First-principles data

bare (0001) face of ruthenium, reaction HfCl4 → HfCl3* + Cl* at a full inhibitor layer of benzenethiol (bound by PhSH → C6H5S* + ½ H2; 1.9 per nm²), less one molecule per cell,, in-plane cell area 1.57 nm²
functional: rev-vdW-DF2//r²SCAN+rVV10
remark: not checked against measurements
TS energy relative to separated reactants: -2.26 eV
activation barrier relative to the adsorbed state: 0.27 eV
ΔE‡ shift of the TS level by the inhibitor (inhibited − uninhibited, best site on each): 0.06 eV
reaction energy with the products still adsorbed, referenced to the separated reactants: -2.38 eV

amorphous Al2O3 (7.2 OH·nm⁻²) following chemisorption of Ru(chd)(CO)3 as Ru(chd)(CO)2* + CO, reaction Ru(chd)(CO)2* + H2 → Ru(chd)(CO)2(H2) (which leaves the surface), 1.11 nm² supercell, gas pressure 10 Pa
functional: transition-state theory on ωB97M-V//r²SCAN+rVV10
remark: not checked against measurements; one patch of a glass that a learned potential made; the slab has a lower form
E_a for desorption of the gaseous product (Arrhenius, 250 °C): 0.73 eV
log10 k_des (k_des in s⁻¹) for the gaseous product at 250 °C: 10.4

clean (100)-oriented TiN surface, reaction Mo(CO)6 → Mo(CO)5* + CO* at a full inhibitor layer of hexafluoroacetylacetone (enol) (bound by Hhfac → C5HO2F6* + ½ H2; 2.8 per nm²), less one molecule per cell,, 1.78 nm² supercell, gas pressure 10 Pa
functional: transition-state theory on optB88-vdW//r²SCAN+rVV10
remark: not checked against measurements; its electronic state is in doubt; the product can fall back, so it assumes a further step that takes 1 s; with estimated vibrations
log10 of net reaction events per site per second at 150 °C, disregarding competing reactions: -16.9
log10 of net reaction events per site per second at 250 °C, disregarding competing reactions: -16.7
log10 of net reaction events per site per second at 350 °C, disregarding competing reactions: -16.6

hydroxylated m-ZrO2(-111), bridging OH coverage 4.5 nm⁻², reaction [C4H9S]* + MoO2Cl2 → Cl* + [C4H9S]MoO2Cl* at a full inhibitor layer of butanethiol (bound by BuSH + OH* → C4H9S* + H2O; 3.0 per nm²), in-plane cell area 1.33 nm²
functional: optB88-vdW//r²SCAN+rVV10
remark: not checked against measurements; in the adsorbed product the ligand only bridges to the surface
reaction energy with the products still adsorbed, referenced to the separated reactants: -2.20 eV

bare (100) face of copper, reaction Ru(EtCp)2 → C14H17Ru* + H* (by C-H scission; Ru(EtCp)2 = bis(ethylcyclopentadienyl)ruthenium) at a full inhibitor layer of butanethiol (bound by BuSH → C4H9S* + ½ H2; 5.9 per nm²), less one molecule per cell,, in-plane cell area 1.01 nm²
functional: r²SCAN+rVV10
remark: not checked against measurements; a higher saddle may lie on the way; the reference layer relaxed to a lower form
TS energy relative to separated reactants: 1.95 eV
ΔE‡ shift of the TS level by the inhibitor (inhibited − uninhibited, best site on each): 2.07 eV

amorphous WO3 with 4.1 OH per nm² (a model of tungsten's native oxide), carrying the product of O-H* + MoCp2H2 → O-MoH2(C5H5)* + CpH, reaction MoH2(C5H5)* + H2 → MoH3(C5H5)* + H* (with that H on an atom that held the fragment), 1.46 nm² supercell, gas pressure 10 Pa
functional: transition-state theory on r²SCAN+rVV10
remark: not checked against measurements; a higher saddle may lie on the way; an unconfirmed saddle; one patch of a glass that a learned potential made
k_B T² d ln k/dT for the reaction from the adsorbed state at 250 °C: 0.74 eV
log10(ν / s⁻¹) of the reaction out of the adsorbed state at 250 °C: 10.7
log k (base 10, k in s⁻¹) for the surface reaction from the adsorbed state at 250 °C: 3.6
log10 of the forward rate per site in s⁻¹ at 250 °C, ignoring the reverse reaction: -4.5

bare (110) face of molybdenum, reaction Ru(EtCp)(dmpd) → Ru(EtCp)* + dmpd* (Ru(EtCp)(dmpd) = (2,4-dimethylpentadienyl)(ethylcyclopentadienyl)ruthenium), 1.12 nm² supercell, gas pressure 10 Pa
functional: transition-state theory on rev-vdW-DF2//r²SCAN+rVV10
remark: this method missed its lab check on sticking probabilities; a higher saddle may lie on the way; crowded by its periodic images; the adsorbed molecule has a nearly broken bond; with estimated vibrations
log10 of net reaction events per site per second at 150 °C, disregarding competing reactions: 3.3
log10 of net reaction events per site per second at 250 °C, disregarding competing reactions: 4.1
log10 of net reaction events per site per second at 350 °C, disregarding competing reactions: 4.1
log10 of net reaction events per site per second at 450 °C, disregarding competing reactions: 4.1

a-SiO2 with a surface OH coverage of 4.1 per nm², reaction [C2F3O2]* + HfCp(NMe2)3 → NMe2* + [C2F3O2]Hf(C5H5)(NMe2)2 (HfCp(NMe2)3 = (cyclopentadienyl)tris(dimethylamido)hafnium) at a full inhibitor layer of CF3COOH (bound by CF3COOH + OH* → C2O2F3* + H2O; 3.4 per nm²), less one molecule per cell,, in-plane cell area 1.45 nm²
functional: ωB97M-V//r²SCAN+rVV10
remark: not checked against measurements; one patch of a glass that a learned potential made; the slab has a lower form
TS energy relative to separated reactants: 0.52 eV
activation barrier relative to the adsorbed state: 1.42 eV
reaction energy with the products still adsorbed, referenced to the separated reactants: -1.58 eV
overall energy change of reaction from isolated reactants to isolated products: -0.83 eV

a-HfO2 with a surface OH coverage of 6.7 per nm², HfCl4 adsorbed on a full inhibitor layer of benzoic acid (bound by PhCOOH + OH* → C7H5O2* + H2O; 5.0 per nm²), less one molecule per cell,, 1.19 nm² supercell, gas pressure 10 Pa
functional: transition-state theory on ωB97M-V//r²SCAN+rVV10
remark: not checked against measurements; one patch of a glass that a learned potential made; with estimated vibrations
log₁₀ of the equilibrium fractional surface coverage of the undissociated molecule at 250 °C, reactions excluded: -7.2

bare (110) face of tungsten, reaction Si(OH)(OtBu)3 → Si(OH)(OtBu)2* + OtBu* (Si(OH)(OtBu)3 = tris(tert-butoxy)(hydroxy)silane) at a full inhibitor layer of butanethiol (bound by BuSH → C4H9S* + ½ H2; 6.1 per nm²), less one molecule per cell,, 1.48 nm² supercell, gas pressure 10 Pa
functional: transition-state theory on r²SCAN+rVV10
remark: not checked against measurements; a surface atom is drawn up, over an unknown barrier; from a constrained structure, not a true saddle; the final products' energy is unknown; the reference layer relaxed to a lower form; with estimated vibrations
log10 of net reaction events per site per second at 150 °C, disregarding competing reactions: -81.6
log10 of net reaction events per site per second at 250 °C, disregarding competing reactions: -66.8
log10 of net reaction events per site per second at 350 °C, disregarding competing reactions: -56.8

amorphous Si3N4, surface groups: 4.3 NH2/nm² + 4.3 NH/nm², reaction [C9H21NO3Si]H* + Hf(NMe2)4 → [C9H21NO3Si]Hf(NMe2)3* + HNMe2 (Hf(NMe2)4 = tetrakis(dimethylamido)hafnium) at a full inhibitor layer of (3-aminopropyl)triethoxysilane (bound by APTES → SiC9H22NO3* + H*; 1.7 per nm²), in-plane cell area 1.16 nm²
functional: r²SCAN+rVV10
remark: an unconfirmed saddle; one patch of a glass that a learned potential made; the reference layer relaxed to a lower form; the slab has a lower form
QTAIM charge of the reacting H atom at the transition state: 0.46 e
QTAIM charge of the reacting Hf atom at the transition state: 2.49 e

non-crystalline RuO2 skin on Ru(0001) carrying 3.8 OH groups per nm² (native oxide of ruthenium, modelled), reaction RuCpEt(CO)2 → Ru(C5H5)Et(CO)* + CO* (RuCpEt(CO)2 = dicarbonyl(cyclopentadienyl)(ethyl)ruthenium), 1.57 nm² supercell, gas pressure 10 Pa
functional: transition-state theory on r²SCAN+rVV10
remark: this method missed its lab check on sticking probabilities; one patch of a glass that a learned potential made; with estimated vibrations
log10(ν / s⁻¹) of the reaction out of the adsorbed state at 250 °C: 13.1
log k (base 10, k in s⁻¹) for the surface reaction from the adsorbed state at 250 °C: 1.8

NH2/OH/NH-terminated amorphous Si2N2O (1.7, 3.4 and 3.4 groups/nm², respectively), reaction O-[C3H9Si]* + Hf(NMe2)4 → O-Hf(NMe2)3* + [C3H9Si]NMe2 (Hf(NMe2)4 = tetrakis(dimethylamido)hafnium) at a full inhibitor layer of (dimethylamino)trimethylsilane (bound by SiMe3(NMe2) + H* → SiC3H9* + C2H7N; 2.5 per nm²), less one molecule per cell,, 1.18 nm² supercell, gas pressure 10 Pa
functional: transition-state theory on ωB97M-V//r²SCAN+rVV10
remark: not checked against measurements; from a constrained structure, not a true saddle; its edge-sharing tetrahedra may be unusually reactive; one patch of a glass that a learned potential made; the slab has a lower form; with estimated vibrations
log10 of net reaction events per site per second at 150 °C, disregarding competing reactions: -24.9
log10 of net reaction events per site per second at 250 °C, disregarding competing reactions: -21.4
log10 of net reaction events per site per second at 350 °C, disregarding competing reactions: -19.1

bare (0001) face of cobalt, Co(CO)3(NO) adsorbed, in-plane cell area 0.84 nm²
functional: r²SCAN+rVV10
minimum interatomic distance between C of the adsorbed molecule and Co of the substrate surface: 1.91 Å
minimum interatomic distance between N of the adsorbed molecule and Co of the substrate surface: 1.88 Å
minimum adsorbate–surface Co–Co distance: 2.39 Å
percentage elongation of the most stretched Co-N bond of the adsorbate: 14 %
q_Bader of the adsorbed molecule: -1.33 e

hydroxylated (0001) face of hexagonal wurtzite ZnO with OH in bridging positions at 5.6 groups per nm², reaction O-H* + Hf(NMe2)4 → O-Hf(NMe2)3* + HNMe2 (Hf(NMe2)4 = tetrakis(dimethylamido)hafnium) at a full inhibitor layer of aniline (bound by aniline + OH* → C6H6N* + H2O; 4.9 per nm²), 1.44 nm² supercell, gas pressure 10 Pa
functional: transition-state theory on HSE06-D3(BJ)//r²SCAN+rVV10
remark: not checked against measurements; from a constrained structure, not a true saddle; its electronic state is in doubt; the final products' energy is unknown; the polar slab has an unscreened field; with estimated vibrations
log10 of net reaction events per site per second at 150 °C, disregarding competing reactions: -85.0
log10 of net reaction events per site per second at 250 °C, disregarding competing reactions: -70.2
log10 of net reaction events per site per second at 350 °C, disregarding competing reactions: -60.2

amorphous Ta2O5 with 4.7 OH per nm², H2 adsorbed on a full inhibitor layer of ethanol (bound by EtOH + OH* → C2H5O* + H2O; 4.7 per nm²), 1.27 nm² cell, gas at 10 Pa
functional: transition-state theory on rev-vdW-DF2//r²SCAN+rVV10
remark: r2SCAN+rVV10 missed its lab check on layers' densities and losses; one patch of a glass that a learned potential made; the slab has a lower form
log₁₀ of the equilibrium fractional surface coverage of the undissociated molecule at 250 °C, reactions excluded: -7.6